DFT results

According to r2SCAN, GaSb:Se (F-43m, N_Se = 5.5×10²⁰ cm⁻³, 3.12% of Sb sites) (periodic array of neutral dopants, at the undoped r2SCAN+rVV10 lattice) (remark: not checked against measurements; rough, as the carriers share unlike valleys) has a computed change in the band gap from the dopants' lattice strain alone of 0.000 eV.